With PBE, we obtain for Ag3Zn (No. 65) a ρ_calc of 9.430 g/cc, an average nearest-neighbor distance of 2.882 Å, an a-axis lattice constant of 5.764 Å, a b lattice parameter of 8.093 Å, a c lattice constant of 2.937 Å and an average distance from the Zn site to its 12 nearest neighbors of 2.893 Å.

With PBEsol, we obtain for LiSbSe2 (R-3m) a ρ_calc of 5.315 g/cc, an average nearest-neighbor distance of 2.798 Å, an a-axis lattice constant of 4.006 Å, a c lattice constant of 19.33 Å and an average distance from the Li site to its 6 nearest neighbors of 2.776 Å.

With LDA, we obtain for Pb2ScNbO6 (Pmm2) a ρ_calc of 8.128 g/cc, an average nearest-neighbor distance of 2.029 Å, an a-axis lattice constant of 3.977 Å, a b lattice parameter of 8.003 Å, a c lattice constant of 4.160 Å and an average distance from the Sc site to its 5 nearest neighbors of 2.043 Å.

With PBEsol, we obtain for Al2CH2 (No. 119) a ρ_calc of 1.782 g/cc, an average nearest-neighbor distance of 1.808 Å, an a-axis lattice constant of 3.702 Å, a c lattice constant of 9.247 Å and an average distance from the Al site to its 5 nearest neighbors of 1.899 Å.

Calculations on TaSbS5 (I4mm) with PBE yield a ρ_calc of 2.923 g/cc, an average nearest-neighbor distance of 2.372 Å, an a-axis lattice constant of 6.151 Å, a c lattice constant of 13.90 Å and an average distance from the S site to its 2 nearest neighbors of 2.597 Å.

Calculations on Hf2GeSiO8 (No. 82) with PBE yield a ρ_calc of 7.932 g/cc, an average nearest-neighbor distance of 1.798 Å, an a-axis lattice constant of 4.819 Å and an average distance from the Hf site to its 8 nearest neighbors of 2.204 Å.

With PBEsol, we obtain for GaInSc2SiO8 (No. 8) a ρ_calc of 4.851 g/cc, an average nearest-neighbor distance of 1.911 Å, an a-axis lattice constant of 12.02 Å, a b lattice parameter of 3.012 Å, a c lattice constant of 9.839 Å and a β (conventional cell) of 124.2 °.

In experiments on Mo3Ge (Pm-3n), the density is 9.7 g/cm³ (cubic) and a = 4.933 Å (A15). Calculations on A15 Mo3Ge with LDA yield a ρ_calc of 10.27 g/cc, an average nearest-neighbor distance of 2.514 Å, an a-axis lattice constant of 4.884 Å and an average distance from the Ge site to its 12 nearest neighbors of 2.730 Å.

When BiTlSe2 (R-3m) is measured, a = 4.24, c = 22.33 Å (rhombohedral, hexagonal axes). Calculations on BiTlSe2 (R-3m) with PBEsol yield a ρ_calc of 8.241 g/cc, an average nearest-neighbor distance of 3.011 Å, an a-axis lattice constant of 4.238 Å, a c lattice constant of 22.20 Å and an average distance from the Bi site to its 6 nearest neighbors of 2.949 Å.

Calculations on Pb3GeSn2 (Imm2) with r2SCAN yield a ρ_calc of 7.103 g/cc, an average nearest-neighbor distance of 2.831 Å, an a-axis lattice constant of 4.627 Å, a b lattice parameter of 4.657 Å, a c lattice constant of 20.22 Å and an average distance from the Pb site to its 4 nearest neighbors of 2.929 Å.

With PBEsol, we obtain for ZrHfS4 (No. 7) a ρ_calc of 5.714 g/cc, an average nearest-neighbor distance of 2.511 Å, an a-axis lattice constant of 5.995 Å, a b lattice parameter of 6.349 Å, a c lattice constant of 6.077 Å and a β (conventional cell) of 90.32 °.

With PBEsol, we obtain for SnMg2SiSb4 (No. 82) a ρ_calc of 4.415 g/cc, an average nearest-neighbor distance of 2.668 Å, an a-axis lattice constant of 6.453 Å, a c lattice constant of 12.33 Å and an average distance from the Sb site to its first coordination shell of 2.579 Å.

Calculations on PTaO4 (No. 65) with PBE yield a ρ_calc of 6.681 g/cc, an average nearest-neighbor distance of 2.002 Å, an a-axis lattice constant of 6.600 Å, a b lattice parameter of 6.796 Å, a c lattice constant of 3.057 Å and an average distance from the P site to its 6 nearest neighbors of 2.036 Å.

When AlScO3 (perovskite, Pnma) is measured, the density is 4.28 g/cm³. Calculations on AlScO3 (No. 155) with PBEsol yield a ρ_calc of 3.959 g/cc, an average nearest-neighbor distance of 1.956 Å, an a-axis lattice constant of 5.068 Å, a c lattice constant of 13.57 Å and an average distance from the Sc site to its 6 nearest neighbors of 2.106 Å.

With PBE, we obtain for Mg2SSe (No. 156) a ρ_calc of 2.662 g/cc, an average nearest-neighbor distance of 2.498 Å, an a-axis lattice constant of 4.150 Å, a c lattice constant of 6.678 Å and an average distance from the Mg site to its 4 nearest neighbors of 2.530 Å.

With PBEsol, we obtain for Si2CGe (No. 156) (pressure: 4 GPa) a ρ_calc of 4.225 g/cc, an average nearest-neighbor distance of 2.083 Å, a shortest C–neighbor distance in the first coordination shell of 1.824 Å, a first-shell C bond distance (max.) of 1.958 Å and a relative change in volume ΔV/V_0 of -6.931 %.